Simulation summary

With hybrid DFT (HSE06), we obtain for tetragonal SrGaBi2 [P4/mmm] an enthalpy of formation of -0.4 eV/atom.
Calculations on K3In2Br5 [I4/mmm] (-3.6% biaxial strain in the (100) plane, other dimensions held) with evGW@r2SCAN yield a calculated direct gap Eg,dir of 2.993 eV.